Calculated properties

1. bilayer with GaGeTe on top of phosphorene: HSE06 with r2SCAN's spin-orbit shift theoretical bandgap of the bottom layer 1.55 eV, theoretical bandgap of the top layer 1.58 eV
2. bilayer with MoSTe on top of HfNBr: HSE06 with r2SCAN's spin-orbit shift theoretical bandgap of the bottom layer 2.97 eV, theoretical bandgap of the top layer 1.49 eV
3. PtSeS on SnS: HSE06 with r2SCAN's spin-orbit shift theoretical bandgap of the bottom layer 2.13 eV, theoretical bandgap of the top layer 2.11 eV
4. bilayer with MgAl2S4 on top of HfSeS: HSE06 with r2SCAN's spin-orbit shift theoretical bandgap of the bottom layer 1.41 eV, theoretical bandgap of the top layer 3.02 eV
5. bilayer with HfNBr on top of In2Se3-oct: HSE06 with r2SCAN's spin-orbit shift theoretical bandgap of the bottom layer 1.50 eV, theoretical bandgap of the top layer 2.97 eV
6. bilayer with CdBr2 on top of GaGeTe: HSE06 with r2SCAN's spin-orbit shift theoretical bandgap of the bottom layer 1.58 eV, theoretical bandgap of the top layer 4.38 eV
7. LaOCl on ZrNI: HSE06 with r2SCAN's spin-orbit shift theoretical bandgap of the bottom layer 1.17 eV, theoretical bandgap of the top layer 5.90 eV
8. bilayer with MoS2 on top of BiBrTe: HSE06 with r2SCAN's spin-orbit shift theoretical bandgap of the bottom layer 1.41 eV, theoretical bandgap of the top layer 2.07 eV